(0001) rhombohedral Rh₃TlB₂ surface in R3̄m, No. 166
functional: r2SCAN+rVV10
workfunction: 4.37 eV

(111) cubic BaPb₃ surface in Pm3̄m, No. 221
functional: r2SCAN+rVV10
workfunction: 3.02 eV

(001) orthorhombic LaRhGe surface in Pmmn, No. 59
functional: r2SCAN+rVV10
workfunction: 2.58 eV

(101̄1) hexagonal ThAu₂ surface in P6/mmm, No. 191
functional: GGA-PBE
workfunction: 3.63 eV

(101) orthorhombic K₃W₂Co₄As₆ surface in Immm, No. 71
functional: r²SCAN
workfunction: 3.53 eV

(010) orthorhombic LiPdZn surface in Cmmm, No. 65
functional: r²SCAN
workfunction: 2.66 eV

(211) cubic CaLuPd₂ surface in Fm3̄m, No. 225
functional: r²SCAN
workfunction: 3.00 eV

(201) tetragonal NiPtGe surface in P4/nmm, No. 129, spin-unpolarized
functional: r²SCAN
workfunction: 4.96 eV

Os2ZrAl in Fm-3m, (110) surface
functional: r²SCAN
workfunction: 4.62 eV

Ba4Ge4H in Pmmn, (001) surface
functional: r2SCAN+rVV10
workfunction: 1.79 eV

(0001) rhombohedral Ni₃Tl₂S₂ surface in R3̄m, No. 166, spin-unpolarized
functional: GGA-PBE
workfunction: 4.31 eV

C54 TiGe2 in Fddd, (111) surface
functional: r²SCAN
workfunction: 4.42 eV